DFT results

Crystal & Symmetry & Theory & Heat of formation [eV atom⁻¹] \\
\hline
Hg$_2$FeWO$_6$ & C2/m, No. 12 & r2SCAN+U & -1.27 \\